With DFT-LDA, we obtain for rutile TiO2 with 2 Al for Ti and 1 O vacancy in 8 formula units (lowest arrangement found, (110) film clamped to the lattice of SnO2, space group P1) (remark: not checked against measurements; the film keeps a shear from its dopants' order) a film in-plane strain set through the basal cell parameter (positive in tension) of 4.90 % and an in-plane strain εc imposed through lattice constant c (tensile > 0) of 9.05 %.